a Pca2_1 Hf0.5Zr0.5O2 (110) slab in vacuum (8 cation layers) (P along c, Hf and Zr ordered on alternate planes, F substituted for 3 O per 37 Å² on each face, 2 F per O removed) was studied in r²SCAN on r²SCAN+rVV10 geometries (remark: not checked against measurements), where its polymorph energy of the bulk from which the slab was cut, measured from the monoclinic (P21/c) bulk equals 55.3 meV per cation.
a free-standing (112) film of 3 cation layers cut from tetragonal (P42/nmc) ZrO2 (indexed on a 3.6 × 3.6 × 5.2 Å cell, bare, held to its symmetry) was studied in HSE06 on r²SCAN+rVV10 geometries (remark: not checked against measurements), where its polymorph energy of the bulk from which the slab was cut, measured from the monoclinic (P21/c) bulk equals 95.3 meV per cation.
Within one-shot HSE06 on r²SCAN+rVV10 orbitals and geometries, a Pca2_1 HfO2 (111) slab in vacuum (5 cation layers) (polarization along c, HF adsorbed on both sides, 1 per side per 45 Å² surface cell) (remark: not checked against measurements) is found to have a polymorph energy of the bulk from which the slab was cut, measured from the monoclinic (P21/c) bulk of 71.9 meV per cation.